Simulation summary

Bi substituting for S (next to 1 Mo and 2 Ti) in TiMo2S3Se3 (Cm) (1 in 9) was studied in rVV10, where its substitution energy equals 2.22 eV.
Cu substituting for Cr in InCrBF6 (P1) (1 in 4) was studied in DFT (PBEsol), where its substitution energy equals 1.19 eV.
Within MACE-MPA-0 (machine-learned potential), a substitutional iridium impurity at the zinc site in zinc-blende ZnSe (F-43m) (1 in 16) is found to have a substitution energy of 3.23 eV.
Bi substituting for Ta in LaTaO4 (Cmc21) (1 in 4) was studied in vdW-DF2 (remark: doubtful: it includes the strain energy of another functional's geometry), where its substitution energy equals 8.91 eV.
Within PET-OMat-S (machine-learned potential), a substitutional aluminum impurity at the germanium site (site 3 of 3) in orthorhombic Ca2NbPt3Ge4 (C222) (1 in 12) is found to have a substitution energy of 0.54 eV.
A substitutional arsenic impurity at the germanium site in rhombohedral GeSi11 (R3) (1 in 4) was studied in r2SCAN meta-GGA (remark: doubtful), where its substitution energy equals 0.46 eV.
Within SevenNet-0 (machine-learned potential), a substitutional aluminum impurity at the cadmium site (site 3 of 4) in monoclinic Cd4Hg3Te7 (C2) (1 in 8) is found to have a substitution energy of 0.09 eV.
Within r2SCAN meta-GGA, a substitutional niobium impurity at the tantalum site in trigonal TaPtS2Se2 (P3m1) (1 in 4) (remark: doubtful: it includes the strain energy of another functional's geometry) is found to have a substitution energy of -0.13 eV.